DFT results

* InGaZnO4 quenched into the amorphous state at 3 K ps⁻¹, O atom (bonded to 2 Ga and 1 Zn at 1.86 to 1.93 Å), pristine structure from quench run 6: r2SCAN (remark: such values missed their lab check; a learned potential made the glass) ¹⁷O NMR quadrupolar coupling parameter C_Q 5.22 MHz, EFG asymmetry parameter η 0.15
* amorphous In-Zn-O with In:Zn = 1:5, O atom (bonded to 3 Zn; to 4 Zn without the defect; 3.89 Å from the defect) at interstitial H (charge +1; as a hydroxyl; nearest metals Zn at 2.2 Å, Zn at 2.3 Å, Zn at 2.4 Å, Zn at 2.5 Å and Zn at 2.6 Å): r2SCAN (remark: such values missed their lab check; a learned potential made the glass) ¹⁷O NMR quadrupolar coupling parameter C_Q 3.25 MHz, EFG asymmetry parameter η 0.70
* amorphous In-Ga-O with In:Ga = 1:1, O atom (bonded to 2 In and 1 Ga; 3.00 Å from the defect) at an O vacancy holding one H (charge -1; as H on metal; the missing O was bonded to 2 In and 1 Ga; nearest metals Ga at 1.9 Å, In at 2.3 Å, In at 2.5 Å, In at 3.6 Å and Ga at 3.7 Å): r2SCAN (remark: such values missed their lab check; a learned potential made the glass; it may ionize in a larger cell; metals trap two of the electrons, and in HSE06 such forms are almost never as stable as charge +1) ¹⁷O NMR quadrupolar coupling parameter C_Q 3.82 MHz, EFG asymmetry parameter η 0.54
* amorphous In-Zn oxide (In:Zn = 1:1), O atom (neighbours Zn at 1.99 Å (which has 4 O), Zn at 2.01 Å (3 O), In at 2.10 Å (4 O), Zn at 2.32 Å (4 O); 2.94 Å from the defect) at interstitial H (charge -1; as H on metal; nearest metals Zn at 1.6 Å, In at 2.0 Å, In at 2.7 Å, Zn at 2.7 Å and Zn at 2.8 Å): LAK on r2SCAN geometries (remark: such values missed their lab check; a learned potential made the glass; usually not the lowest form at this charge; includes a lasting rearrangement of the glass) ¹⁷O NMR quadrupolar coupling parameter C_Q 3.57 MHz, EFG asymmetry parameter η 0.33
* amorphous In-Ga-O with In:Ga = 1:2, O atom (bonded to 1 In and 2 Ga; 2.43 Å from the defect) at an O vacancy holding one H (charge +1; as H on metal; the missing O was bonded to 2 In and 2 Ga; nearest metals Ga at 1.9 Å, In at 2.1 Å, In at 2.3 Å, Ga at 2.5 Å and Ga at 3.7 Å): HSE06 on r2SCAN geometries (remark: such values missed their lab check; a learned potential made the glass; the structure isn't a minimum in HSE06) ¹⁷O NMR quadrupolar coupling parameter C_Q 5.29 MHz
* amorphous In-Ga-O with In:Ga = 2:1, O atom (bonded to 2 In and 1 Ga at 1.85 to 2.15 Å), pristine structure from quench run 5: r2SCAN (remark: such values missed their lab check; a learned potential made the glass) ¹⁷O NMR quadrupolar coupling parameter C_Q 5.98 MHz, EFG asymmetry parameter η 0.16
* amorphous In-Ga-Zn oxide (In:Ga:Zn = 2:3:1), O atom (bonded to 3 In and 1 Ga at 1.86 to 2.32 Å), defect-free, quenched sample 8: r2SCAN (remark: such values missed their lab check; a learned potential made the glass) ¹⁷O NMR quadrupolar coupling parameter C_Q 2.16 MHz, EFG asymmetry parameter η 0.82
* amorphous Ga-Zn-O with Ga:Zn = 1:2, O atom (bonded to 2 Ga and 1 Zn; 2.82 Å from the defect) at an O vacancy holding two H (charge +2; as one H on metal and a hydroxyl; the missing O was bonded to 1 Ga and 3 Zn; nearest metals Zn at 1.7 Å, Zn at 2.0 Å, Zn at 2.9 Å, Ga at 3.0 Å and Zn at 3.1 Å): r2SCAN (remark: such values missed their lab check; a learned potential made the glass; includes a lasting rearrangement of the glass) ¹⁷O NMR quadrupolar coupling parameter C_Q 5.14 MHz, EFG asymmetry parameter η 0.78
* amorphous In-Ga-Zn oxide (In:Ga:Zn = 1:2:1), O atom (bonded to 2 In and 1 Ga; 3.08 Å from the defect) at an O vacancy (charge +2; the missing O was bonded to 2 In and 1 Ga; nearest metals Ga at 2.4 Å, In at 2.4 Å, In at 2.4 Å, Zn at 3.0 Å and In at 3.6 Å): HSE06 on r2SCAN geometries (remark: such values missed their lab check; a learned potential made the glass) ¹⁷O NMR quadrupolar coupling parameter C_Q 6.88 MHz
* amorphous Ga-Zn-O with Ga:Zn = 2:1, O atom (neighbours Ga at 1.80 Å (which has 4 O), Ga at 1.85 Å (3 O), Zn at 1.92 Å (4 O); 2.8 Å from the defect) at an O vacancy holding one H (charge -1; as H on metal; the missing O was bonded to 3 Ga; nearest metals Ga at 1.6 Å, Ga at 1.7 Å, Ga at 2.2 Å, Zn at 3.3 Å and Ga at 3.5 Å): HSE06 on r2SCAN geometries (remark: such values missed their lab check; a learned potential made the glass; metals trap two of the electrons) ¹⁷O NMR quadrupolar coupling parameter C_Q 4.28 MHz, EFG asymmetry parameter η 0.32
* amorphous In-Zn-O with In:Zn = 1:2, O atom (bonded to 1 In and 3 Zn; 3.00 Å from the defect) at an O vacancy (charge 0; the missing O was bonded to 4 Zn; nearest metals Zn at 1.4 Å, Zn at 1.6 Å, Zn at 1.7 Å, Zn at 2.3 Å and Zn at 3.1 Å): r2SCAN (remark: such values missed their lab check; a learned potential made the glass) ¹⁷O NMR quadrupolar coupling parameter C_Q -2.96 MHz, EFG asymmetry parameter η 0.47
* amorphous-phase Ga2O3, O atom (bonded to 3 Ga at 1.86 to 1.98 Å), pristine structure from quench run 8: HSE06 on r2SCAN geometries (remark: such values missed their lab check; a learned potential made the glass) ¹⁷O NMR quadrupolar coupling parameter C_Q 4.27 MHz
* a-In–Ga–Zn–O with cation ratio In:Ga:Zn = 4:1:1, O atom (bonded to 1 In and 2 Ga at 1.82 to 2.20 Å), pristine structure from quench run 6: HSE06 on r2SCAN geometries (remark: such values missed their lab check; a learned potential made the glass) ¹⁷O NMR quadrupolar coupling parameter C_Q 6.04 MHz
* amorphous In-Ga-Zn oxide (In:Ga:Zn = 3:2:1), O atom (bonded to 2 In and 1 Ga; 3.51 Å from the defect) at an O vacancy (charge +2; the missing O was bonded to 2 In, 1 Ga and 1 Zn; nearest metals In at 2.3 Å, In at 2.3 Å, Ga at 2.3 Å, Zn at 2.4 Å and Ga at 3.6 Å): LAK on r2SCAN geometries (remark: such values missed their lab check; a learned potential made the glass; includes a lasting rearrangement of the glass) ¹⁷O NMR quadrupolar coupling parameter C_Q 4.42 MHz
* amorphous Ga-Zn-O with Ga:Zn = 1:1, O atom (neighbours Ga at 1.90 Å (which has 4 O), Zn at 1.99 Å (4 O), Zn at 2.15 Å (5 O), Zn at 2.21 Å (4 O); 2.55 Å from the defect) at an O vacancy (charge 0; the missing O was bonded to 2 Ga and 1 Zn; nearest metals Zn at 1.5 Å, Ga at 1.6 Å, Ga at 2.5 Å, Zn at 3.0 Å and Ga at 3.3 Å): LAK on r2SCAN geometries (remark: such values missed their lab check; a learned potential made the glass) ¹⁷O NMR quadrupolar coupling parameter C_Q -4.61 MHz, EFG asymmetry parameter η 0.54
* amorphous In-Ga-O with In:Ga = 1:5, O atom (bonded to 2 In and 2 Ga; 3.21 Å from the defect) at an O vacancy (charge 0; the missing O was bonded to 1 In and 2 Ga; nearest metals Ga at 1.5 Å, In at 1.8 Å, Ga at 2.3 Å, Ga at 3.2 Å and Ga at 3.4 Å): HSE06 on r2SCAN geometries (remark: such values missed their lab check; a learned potential made the glass) ¹⁷O NMR quadrupolar coupling parameter C_Q -2.00 MHz